Simulation summary

Crystal, Symmetry, Theory, Magnetic moment per atom [μ_B/atom]
cubic Bi4Ce3Pd3, "I-43d, No. 220", r2SCAN+rVV10, 0.08